| Compound | Symmetry | Case | Theory | Remark | Mean density of states in a window of roughly ±0.4 eV centred on E$_F$ [states/eV per atom] |
|---|---|---|---|---|---|
| AgBiTe$_2$ | R$\bar{3}$m | $\mathrm{I_{Te}}$ center, 1 in 14 | LDA | doubtful | 0.234 |
| TiIr2Ga | I4/mmm | neutral Ir-on-Ga antisite, 32-atom cell | PBEsol | - | 0.351 |
| Ag$_3$Cu$_4$ | P1 | neutral $\mathrm{Vac_{Cu}}$ center (next to 5 Ag and 7 Cu), 35-atom cell | r2SCAN | - | 0.282 |
| Ti$_2$Pd$_2$Ni$_2$InAl | P$\bar{4}$m2 | neutral $\mathrm{Ni_{In}}$ center, 32-atom cell | optB88-vdW | doubtful: the average over energy may be far from the value at the Fermi level itself, and can even change the other way | 0.814 |
| NbMoSe$_4$ | R3m | - | HSE06+D3(BJ) | - | 0.332 |
| Ta$_3$W$_2$N$_5$ | Amm2 | neutral $\mathrm{Vac_{N}}$ center (site 1 of 5), 50-atom cell | r2SCAN | - | 0.288 |
| Ti$_3$CuAl$_2$ | P2/m | neutral $\mathrm{Vac_{Al}}$ center (site 1 of 3), 24-atom cell | HSE06 | - | 0.746 |
| AuSnSb | R3 | $\mathrm{Zn_{Au}}$ center (site 1 of 3), 1 in 12 | r2SCAN | - | 0.421 |